Simulation summary

## a Si vacancy with added H near the interface of SiO2 on the polar faces of 4H-SiC, 0.7 Å into the 4H-SiC from interface 1, the Si face, (0001), of 4H-SiC against SiO2
HSE06 results
remark: one site in one model; the passivant doesn't stay bonded at the defect; the defect moves or rebonds away from this site; its depth differs with its charge
integrated spin density in charge state +3: 0.00 μ_B
closest-neighbor bond length of the H atom, to O, charge state +3: 0.973 angstrom
partial charge of the hydrogen atom from intrinsic atomic orbitals, charge state +3: 0.41 e